With r2SCAN meta-GGA, we obtain for RhIrZnSn (F-43m) an atomic volume of 15.1 Å³ per atom.
With r2SCAN meta-GGA, we obtain for KH4F5 (I4_1/a) an average volume of potassium atoms by Bader partitioning of 19.2 Å³, an average volume of hydrogen atoms by Bader partitioning of 1.0 Å³ and an average volume of fluorine atoms by Bader partitioning of 17.9 Å³.